{"compound": "triclinic SrBaH2Br4", "space_group": "P1", "system": "P1 order with 50% unlike pairs", "method": "PET-OMat-S (machine-learned potential)", "energy relative to the Pm order [meV/atom]": 3.728}
{"compound": "triclinic Ga2InAlPSb3", "space_group": "P1", "system": "P1 order with 83% unlike pairs", "method": "WC", "remark": "doubtful: it includes the strain energy of another functional's geometry", "energy relative to the Pm order [meV/atom]": -3.920}
{"compound": "triclinic GaAl3N3P", "space_group": "P1", "method": "DFT (LDA)", "remark": "doubtful: it includes the strain energy of another functional's geometry", "energy relative to the Pm order [meV/atom]": -14.12}
{"compound": "rhombohedral V2Se3SH2", "space_group": "R3m", "method": "RPA@r2SCAN", "energy relative to the Pm order [meV/atom]": -11.22}
{"compound": "triclinic Mo2Se3Te", "space_group": "P-1", "system": "P-1 order with 41% unlike pairs", "method": "HSE06+D3(BJ)", "remark": "doubtful: it includes the strain energy of another functional's geometry", "energy relative to the Pm order [meV/atom]": 9.285}